Within r2SCAN+rVV10, RbLaSiS4 [Pnma, No. 62] is found to have a calculated E_g of 3.12 eV.
CaRhPtGa2 [P4/nmm, No. 129] was studied in r²SCAN, where its compression modulus equals 115 GPa.
Within r²SCAN, Sr3Ca2Ga2 [C2/m] is found to have a Ca–Ga nearest-neighbor distance of 3.07 Å and a Sr–Ga nearest-neighbor distance of 3.33 Å.
Within r²SCAN, Ca2Mg3Pt2 [C2/m] is found to have a heat of formation of -0.74 eV per atom.
Within r2SCAN+U, Ca2MoF8 [C2/m, No. 12] is found to have a valence band edge splitting ΔE_v between spin channels of 1.54 eV and an absolute difference between majority- and minority-spin CBM energies of 0.93 eV.
SrPt2SnSb [P21/m, No. 11] was studied in r²SCAN, where its plasma frequency ω_p equals 4.70 eV, its Fermi-surface rms average of v_F equals 6.98 ×10⁵ m/s, its interconnect figure of merit ρλ equals 16.3 ×10⁻¹⁶ Ω m², its smallest principal plasma frequency equals 3.88 eV, its maximum plasma energy ħω_p equals 5.11 eV and its ρλ product along the best axis equals 13.5 ×10⁻¹⁶ Ω m².
Within r2SCAN+U, Ba4TiNb3O12 [Im-3m, No. 229] is found to have a heat of formation of -3.26 eV per atom.
Within r²SCAN, Y5Sc4Al4 [C2/m, No. 12] is found to have a C46 of -5.4 GPa.